Computed values

We ran r²SCAN on the point defect As_La in glassy La40O60 (average over sites) (remark: the same calculation in HSE06 failed its lab check; a learned potential made the glass) and found that its charge-state transition level (2+/+) referenced to the VBM is 2.46 eV, its charge-state transition level (+/0) referenced to the VBM is 0.46 eV, its charge-state transition level (0/-) referenced to the VBM is 3.02 eV and its charge-state transition level (2+/0) referenced to the VBM is 1.46 eV.
When the point defect F_O in glassy Hf16.67Si16.67O66.67 (average over sites) is calculated with HSE06 (remark: this method failed its lab check; a learned potential made the glass), the charge-state transition level (+/0) referenced to the VBM is 5.07 eV, the charge-state transition level (+/0) under the CBM is 0.87 eV, the charge-state transition level (0/-) referenced to the VBM is 4.55 eV, the charge-state transition level (0/-) under the CBM is 1.39 eV, the charge-state transition level (+/-) referenced to the VBM is 4.81 eV and the charge-state transition level (+/-) under the CBM is 1.13 eV.